With LAK ΔSCF on r2SCAN geometries, we obtain for an O atom (neighbours Zn at 1.94 Å (which has 4 O), Zn at 1.99 Å (4 O), Zn at 2.00 Å (4 O), Zn at 2.00 Å (4 O)) in amorphous Ga-Zn-O with Ga:Zn = 1:2 (pristine structure from quench run 2) (remark: not checked against measurements; a learned potential made the glass) a XPS chemical shift ΔE_b of the O 1s level relative to its mean in the defect-free film of -0.02 eV. Calculations on an O atom (neighbours Zn at 1.97 Å (which has 3 O), Zn at 2.11 Å (3 O), In at 2.15 Å (5 O), In at 2.16 Å (5 O); 2.72 Å from the defect) at an O vacancy holding one H (charge +1; as H on metal; the missing O was bonded to 1 In and 3 Zn; nearest metals Zn at 1.9 Å, In at 1.9 Å, Zn at 2.0 Å, Zn at 3.1 Å and Zn at 3.2 Å) in amorphous InGaZnO4 with a low mass density of 4.75 g cm⁻³ with HSE06 ΔSCF on r2SCAN geometries (remark: not checked against measurements; a learned potential made the glass; without the cell's charged background, about 0.2 eV higher per unit of positive charge) yield a XPS chemical shift ΔE_b of the O 1s level relative to its mean in the defect-free film of 0.06 eV. With HSE06 ΔSCF, we obtain for an O atom (bonded to 4 Zr at 2.04 to 2.79 Å; 0.6 Å into the amorphous ZrO2 from the SiO2/ZrO2 interface nearest the channel's upper face) in a stack of ZrO2/SiO2/(001) Si heterostructure (remark: atoms' shifts narrowly missed their lab check; one small model of the interface; includes this model's interface dipole) a ΔBE(O 1s) vs. the interior mean of the a-SiO2 on the channel's top surface of -0.99 eV. With PBEsol ΔSCF on r2SCAN+rVV10 geometries, we obtain for an O atom (in a molecule with no bond to the surface; bonded to P; accepting 2 H bonds from O) of intact adsorbed BuPO3H2 on am-SiO2 with a surface OH concentration of 4.1 per nm² (θ = 0.69 nm⁻²) (remark: not checked against measurements; one small patch, and a learned potential made the glass; the surface is metastable, as it has a lower form) a core-level O 1s binding-energy shift (relative to O bonded to P in gaseous BuPO3H2) of 0.40 eV. Calculations on the C(Al)-Ge(Al) associate in sapphire (Al2O3) (charge +2, atom: O with 1 C at 1.30 Å and 1 Al at 2.02 Å, 1.3 Å from the defect) with HSE06 ΔSCF on r2SCAN geometries (remark: such values missed their lab check) yield a ΔBE(O 1s) vs. defect-free bulk of 3.16 eV. Calculations on an O atom (bonded to 3 Ga at 1.92 to 2.23 Å and 1 Al at 1.94 Å; 0.1 Å from the defect's centre; 1.4 Å into the Al0.25Ga0.75N from the interface at the Ga face (0001) of Al0.25Ga0.75N) at an N vacancy (charge +3; 1.5 Å into the Al0.25Ga0.75N from the interface at the Ga face (0001) of Al0.25Ga0.75N) in a stack of Al2O3 on Al0.25Ga0.75N(0001) with PBEsol ΔSCF on HSE06 geometries (remark: atoms' shifts narrowly missed their lab check; one small model of the interface; the glass has partly ordered; includes a wider rearrangement of the stack; atoms move off their sites; includes this model's interface dipole; not converged with the cell's size) yield an O 1s binding energy shift relative to the average inside the defect-free amorphous Al2O3 of 1.84 eV and an O 1s initial-state shift with respect to the average binding energy in the interior of the amorphous Al2O3 without the defect of 3.03 eV. With r2SCAN ΔSCF, we obtain for the Ru(i) defect in monoclinic HfO2 (charge 0, atom: O with 1 Ru at 2.08 Å and 3 Hf at 2.08 to 2.21 Å, 2.1 Å from the defect) (remark: such values missed their lab check) a ΔE_B(O 1s) relative to the same site in the perfect lattice of 0.45 eV, an O 1s XPS chemical shift vs. the mean of all oxygen sites in the defect-free crystal of 0.21 eV, an initial-state contribution to the O 1s core-level shift relative to the same site in the perfect crystal of 0.66 eV and a final-state contribution to the O 1s core-level shift relative to the same site in the perfect crystal of -0.21 eV. Calculations on an O atom (of a hydroxyl; neighbours Zn at 2.01 Å (which has 6 O), In at 2.18 Å (5 O), In at 2.36 Å (6 O); H at 0.967 Å; 0.97 Å from the defect) at interstitial H (charge +1; as a hydroxyl; nearest metals Zn at 2.4 Å, In at 2.5 Å, Ga at 2.6 Å, Ga at 2.9 Å and In at 2.9 Å) in amorphous In-Ga-Zn oxide (In:Ga:Zn = 3:1:2) with r2SCAN ΔSCF (remark: a learned potential made the glass; includes a lasting rearrangement of the glass; without the cell's charged background, about 0.2 eV higher per unit of positive charge) yield a XPS chemical shift ΔE_b of the O 1s level relative to its mean in the defect-free film of 1.62 eV. Calculations on an O atom (bonded to C and Al, and to Si of the surface) of intact adsorbed AlMe2(OiPr) on clean Si(100)-p(2×2) with buckled dimers (θ = 0.85 nm⁻²) with PBEsol ΔSCF on r2SCAN+rVV10 geometries (remark: not checked against measurements; at best metastable, as a reacted form is lower) yield an O 1s binding energy shift relative to O bonded to C and Al in gas-phase AlMe2(OiPr) of 0.69 eV. Calculations on the Si(Hf)-O(i) associate in ordered Hf0.5Zr0.5O2 (Pc, No. 7) (polar orthorhombic phase, Hf and Zr in alternate (001) planes, charge +2, on the O site with 2 Hf at 2.13 to 2.25 Å and 2 Zr at 2.13 to 2.26 Å, atom: O with 1 O at 1.47 Å, 1 Si at 1.74 Å, 1 Zr at 2.44 Å and 1 Hf at 2.89 Å, part of the defect) with r2SCAN ΔSCF (remark: such values missed their lab check) yield an O 1s XPS chemical shift vs. the mean of all oxygen sites in the defect-free crystal of 3.49 eV, an O 1s BE shift due to initial-state effects, relative to the pristine bulk value averaged over O sites of 3.29 eV and a core-hole screening component of the O 1s XPS chemical shift with respect to the mean over oxygen sites in the defect-free crystal of 0.20 eV. Calculations on an O atom (bonded to 2 Si at 1.63 to 1.64 Å with an angle of 127°; 7.4 Å into the amorphous SiO2 from the interface) in a stack of SiO2 on (001) silicon (model 4) with PBEsol ΔSCF on HSE06 geometries (remark: atoms' shifts narrowly missed their lab check; one small model of the interface) yield an O 1s BE shift (reference: mean peak position inside the amorphous SiO2 film) of 0.05 eV, a ΔE_B(O 1s, initial state) relative to the amorphous SiO2 interior mean of 0.04 eV and a screening contribution to the O 1s binding energy shift relative to the average in the amorphous SiO2 interior of 0.01 eV. Calculations on an O atom (bonded to 3 Hf at 2.03 to 2.19 Å; 4.9 Å from the defect's centre; 4.1 Å into the amorphous HfO2 from the interface) at an O vacancy (charge 0; 0.3 Å into the amorphous Al2O3 from the interface) in a stack of HfO2 on Al2O3 (both amorphous) with PBEsol ΔSCF on HSE06 geometries (remark: atoms' shifts narrowly missed their lab check; one small model of the interface) yield an O 1s binding energy shift relative to the average inside the defect-free amorphous HfO2 of -0.39 eV, an O 1s initial-state shift with respect to the average binding energy in the interior of the amorphous HfO2 without the defect of -0.36 eV and a core-hole relaxation contribution to the O 1s chemical shift vs. the defect-free a-HfO2 interior average of -0.03 eV. Calculations on an O atom (bonded to 2 Si at 1.63 Å with an angle of 134°; 2.9 Å into the amorphous SiO2 from the Si0.75Ge0.25/SiO2 interface at the channel's upper face) in a stack of HfO2/SiO2 on Si0.75Ge0.25(001) pseudomorphically strained to Si with r2SCAN ΔSCF on HSE06 geometries (remark: atoms' shifts narrowly missed their lab check; one small model of the interface; the alloy is an ordered stand-in) yield a ΔBE(O 1s) vs. the interior mean of the a-SiO2 on the channel's top surface of 0.01 eV. With r2SCAN ΔSCF, we obtain for an O atom (neighbours Zn at 1.93 Å (which has 4 O), Zn at 1.95 Å (5 O), In at 2.08 Å (5 O); 2.64 Å from the defect) at interstitial H (charge -1; as H on metal; nearest metals In at 1.8 Å, In at 1.9 Å, Zn at 3.1 Å, In at 3.3 Å and Ga at 3.3 Å) in amorphous multicomponent oxide with In, Ga and Zn cations in a mole ratio of 4:1:1 (remark: not checked against measurements; a learned potential made the glass; usually not the lowest form at this charge; without the cell's charged background, about 0.2 eV higher per unit of positive charge) a XPS chemical shift ΔE_b of the O 1s level relative to its mean in the defect-free film of -1.00 eV. With HSE06 ΔSCF on r2SCAN geometries, we obtain for an O atom (of a hydroxyl; neighbours In at 2.21 Å (which has 6 O), In at 2.25 Å (5 O); H at 0.977 Å; 0.98 Å from the defect) at interstitial H (charge +1; as a hydroxyl; nearest metals Ga at 2.4 Å, In at 2.6 Å, In at 2.7 Å, In at 2.9 Å and In at 3.0 Å) in amorphous multicomponent oxide with In, Ga and Zn cations in a mole ratio of 1:2:1 (remark: a learned potential made the glass; without the cell's charged background, about 0.2 eV higher per unit of positive charge) a XPS chemical shift ΔE_b of the O 1s level relative to its mean in the defect-free film of 0.75 eV. With LAK ΔSCF on r2SCAN geometries, we obtain for an O atom (neighbours In at 2.15 Å (which has 5 O), In at 2.17 Å (5 O), In at 2.25 Å (5 O), In at 2.37 Å (6 O); 3.68 Å from the defect) at an O vacancy holding one H (charge -1; as H on metal; the missing O was bonded to 3 In; nearest metals In at 2.1 Å, In at 2.4 Å, In at 2.5 Å, In at 3.2 Å and In at 3.6 Å) in amorphous form of In2O3 (remark: not checked against measurements; a learned potential made the glass; it may ionize in a larger cell; metals trap two of the electrons, and in HSE06 such forms are almost never as stable as charge +1; includes a lasting rearrangement of the glass; without the cell's charged background, about 0.2 eV higher per unit of positive charge) a XPS chemical shift ΔE_b of the O 1s level relative to its mean in the defect-free film of -0.45 eV. Calculations on an O atom (bonded to 1 Ga at 1.97 Å and 2 In at 2.12 to 2.17 Å; 2.0 Å into the amorphous InGaZnO4 from the interface) in a stack of HfO2 on InGaZnO4 (both amorphous) with PBEsol ΔSCF on HSE06 geometries (remark: atoms' shifts narrowly missed their lab check; one small model of the interface) yield an O 1s BE shift (reference: mean peak position inside the amorphous InGaZnO4 film) of -0.08 eV, a ΔE_B(O 1s, initial state) relative to the amorphous InGaZnO4 interior mean of 0.10 eV and a screening contribution to the O 1s binding energy shift relative to the average in the amorphous InGaZnO4 interior of -0.18 eV. With PBEsol ΔSCF on HSE06 geometries, we obtain for an O atom (bonded to 2 Al at 1.79 to 1.89 Å and 1 Zn at 1.90 Å; 2.9 Å from the defect's centre; 0.1 Å into the amorphous InGaZn4O7 from the interface) at C on O's site with added H (charge +3; 1.8 Å into the amorphous InGaZn4O7 from the interface) in a stack of amorphous Al2O3 on amorphous InGaZn4O7 (remark: atoms' shifts narrowly missed their lab check; one small model of the interface; includes a wider rearrangement of the stack; a lower structure may be missing) an O 1s binding energy shift relative to the average inside the defect-free amorphous InGaZn4O7 of 0.53 eV, an O 1s initial-state shift with respect to the average binding energy in the interior of the amorphous InGaZn4O7 without the defect of -0.32 eV and a core-hole relaxation contribution to the O 1s chemical shift vs. the defect-free a-InGaZn4O7 interior average of 0.85 eV. Calculations on the Ag(Zr) defect in baddeleyite (ZrO2) (charge -1, atom: O with 1 Ag at 1.96 Å and 2 Zr at 2.04 to 2.20 Å, 2.0 Å from the defect) with r2SCAN ΔSCF (remark: such values missed their lab check) yield a ΔE_B(O 1s) relative to the same site in the perfect lattice of -0.17 eV, an O 1s XPS chemical shift vs. the mean of all oxygen sites in the defect-free crystal of -0.39 eV, an initial-state contribution to the O 1s core-level shift relative to the same site in the perfect crystal of 0.40 eV and a final-state contribution to the O 1s core-level shift relative to the same site in the perfect crystal of -0.57 eV. Calculations on an O atom (of a hydroxyl; neighbours Ga at 1.94 Å (which has 5 O), Ga at 2.16 Å (5 O); H at 0.978 Å; 0.98 Å from the defect) at interstitial H (charge -1; as a hydroxyl; nearest metals Ga at 2.6 Å, Ga at 2.6 Å, Ga at 2.7 Å, Ga at 2.8 Å and Ga at 2.8 Å) in amorphous In-Ga-O with In:Ga = 1:5 with HSE06 ΔSCF on r2SCAN geometries (remark: a learned potential made the glass; metals trap two of the electrons, and in HSE06 such forms are almost never as stable as charge +1; includes a lasting rearrangement of the glass; without the cell's charged background, about 0.2 eV higher per unit of positive charge) yield a XPS chemical shift ΔE_b of the O 1s level relative to its mean in the defect-free film of 0.26 eV. Calculations on an O atom (in C6H15O3Si; bonded to C and Si) of reacted Si(OEt)4 (split into C6H15O3Si (on W) and C2H5O (on W)) on clean W(110) (θ = 0.88 nm⁻²) with r2SCAN ΔSCF on r2SCAN+rVV10 geometries (remark: not checked against measurements; other products may be lower) yield a core-level O 1s binding-energy shift (relative to O bonded to C and Si in gaseous Si(OEt)4, after adding the adsorbate-free surface's work function) of -0.75 eV, an initial-state part of the O 1s shift (relative to O bonded to C and Si in gaseous Si(OEt)4, after adding the adsorbate-free surface's work function) of 1.39 eV and a final-state (screening) part of the O 1s shift (relative to O bonded to C and Si in gaseous Si(OEt)4, after adding the adsorbate-free surface's work function) of -2.14 eV. Calculations on an O atom (bonded to 2 Si at 1.60 to 1.61 Å with an angle of 146°; 3.8 Å from the defect's centre; 5.6 Å into the amorphous SiO2 from the interface) at interstitial H (charge -1; 4.3 Å into the amorphous SiO2 from the interface) in a stack of SiO2 on Si0.75Ge0.25(001) strained to Si with HSE06 ΔSCF (remark: atoms' shifts narrowly missed their lab check; one small model of the interface; the alloy is an ordered stand-in) yield a defect-induced shift in the O 1s binding energy of the same atom of -0.61 eV. With HSE06 ΔSCF on r2SCAN geometries, we obtain for the N(O)-H(i) associate in cuprite Cu2O (charge 0, atom: O with 4 Cu at 1.83 to 1.87 Å, 3.3 Å from the defect) (remark: such values missed their lab check) a ΔBE(O 1s) vs. defect-free bulk of -0.14 eV. With PBEsol ΔSCF on r2SCAN+rVV10 geometries, we obtain for an O atom (in O2; bonded to O, and to Ru of the surface) of reacted O3 (split into O (on Ru) and O2 (on Ru)) on Ru(0001) surface with a 1/4 ML p(2×2) oxygen adlayer in hcp hollow sites (θ = 0.99 nm⁻²) (remark: not checked against measurements; other products may be lower) an O 1s binding energy shift relative to O bonded to O in gas-phase O3, after adding the work function of the adsorbate-free surface of -5.83 eV. With HSE06 ΔSCF, we obtain for an O atom (bonded to 1 Si at 1.59 Å and 1 Al at 1.71 Å with an angle of 114°; 2.2 Å into the amorphous SiO2 from the SiO2/Al2O3 interface nearest the channel's lower face) in a stack of Al2O3/SiO2/(001) Si heterostructure (remark: atoms' shifts narrowly missed their lab check; one small model of the interface) a ΔBE(O 1s) vs. the interior mean of the a-SiO2 on the channel's top surface of -1.32 eV. Calculations on an O atom (neighbours Zn at 1.99 Å (which has 3 O), In at 2.07 Å (6 O), In at 2.19 Å (6 O), In at 2.47 Å (7 O); 2.87 Å from the defect) at interstitial H (charge -1; as H on metal; nearest metals Zn at 1.6 Å, Zn at 1.7 Å, In at 2.6 Å, In at 2.7 Å and In at 3.5 Å) in amorphous multicomponent oxide with In, Ga and Zn cations in a mole ratio of 3:1:1 with LAK ΔSCF on r2SCAN geometries (remark: not checked against measurements; a learned potential made the glass; usually not the lowest form at this charge; includes a lasting rearrangement of the glass; without the cell's charged background, about 0.2 eV higher per unit of positive charge) yield a XPS chemical shift ΔE_b of the O 1s level relative to its mean in the defect-free film of -0.60 eV. With PBEsol ΔSCF on r2SCAN+rVV10 geometries, we obtain for an O atom (bonded to Ru, and to 3 Rh of the surface) of intact adsorbed RuO4 on clean Rh(111) (θ = 1.01 nm⁻²) (remark: not checked against measurements; partly dissociated, with a bond stretched by over 18%; at best metastable, as a reacted form is lower) an O 1s binding energy shift relative to O bonded to Ru in gas-phase RuO4 (work function of the adsorbate-free surface added) of -4.06 eV. With r2SCAN ΔSCF on HSE06 geometries, we obtain for an O atom (bonded to 3 Al at 1.76 to 1.87 Å; 1.9 Å from the defect's centre; 3.9 Å into the amorphous Al2O3 from the interface at the Ga face (0001) of GaN) at an O vacancy (charge 0; 2.7 Å into the amorphous Al2O3 from the interface at the Ga face (0001) of GaN) in a stack of Al2O3 on GaN(0001) (remark: atoms' shifts narrowly missed their lab check; one small model of the interface; the glass has partly ordered) an O 1s binding energy shift relative to the average inside the defect-free amorphous Al2O3 of 0.05 eV. Calculations on an O atom (neighbours In at 2.08 Å (which has 5 O), Ga at 2.11 Å (5 O), In at 2.18 Å (5 O), In at 2.25 Å (6 O)) in amorphous multicomponent oxide with In, Ga and Zn cations in a mole ratio of 2:1:2 (pristine structure from quench run 3) with LAK ΔSCF on r2SCAN geometries (remark: not checked against measurements; a learned potential made the glass) yield a XPS chemical shift ΔE_b of the O 1s level relative to its mean in the defect-free film of -0.15 eV. Calculations on an O atom (neighbours Zn at 1.93 Å (which has 4 O), In at 2.09 Å (6 O), In at 2.13 Å (5 O); 2.47 Å from the defect) at interstitial H (charge -1; as H on metal; nearest metals In at 1.8 Å, In at 2.3 Å, Zn at 2.4 Å, Zn at 3.0 Å and Zn at 3.1 Å) in amorphous multicomponent oxide with In, Ga and Zn cations in a mole ratio of 2:1:1 with r2SCAN ΔSCF (remark: not checked against measurements; a learned potential made the glass; usually not the lowest form at this charge; without the cell's charged background, about 0.2 eV higher per unit of positive charge) yield a XPS chemical shift ΔE_b of the O 1s level relative to its mean in the defect-free film of -0.69 eV. Calculations on an O atom (bonded to 2 Si at 1.63 to 1.65 Å with an angle of 125°; 3.9 Å into the amorphous SiO2 from the electrode's outer plane) in a stack of amorphous HfO2 and amorphous SiO2 between TiN(001) electrodes with 1.7 more O per nm² with LAK ΔSCF on r2SCAN geometries (remark: atoms' shifts narrowly missed their lab check; one small model of the interface; the shift's zero is unsure by a few tenths of an eV; includes this model's interface dipole) yield an O 1s XPS chemical shift referenced to the average binding energy of amorphous HfO2 sites 3 to 5.5 Å from the metal of 0.88 eV. With PBEsol ΔSCF on HSE06+D3(BJ) geometries, we obtain for an O atom (bonded to 2 Al at 1.68 to 1.72 Å with an angle of 119°; 3.1 Å from the defect's centre; 2.1 Å into the amorphous Al2O3 from the interface) at an O dangling bond (backed by two Al) with added H (charge 0; 1.7 Å into the amorphous Al2O3 from the interface) in a stack of single-layer MoS2 with an amorphous Al2O3 overlayer (remark: atoms' shifts narrowly missed their lab check; one small model of the interface; includes a wider rearrangement of the stack) a defect-induced shift in the O 1s binding energy of the same atom of -1.97 eV, an initial-state contribution to the O 1s core-level shift relative to the same atom without the defect of -2.00 eV and a screening part of the defect-induced O 1s core-level shift (same atom, with vs. without the defect) of 0.03 eV.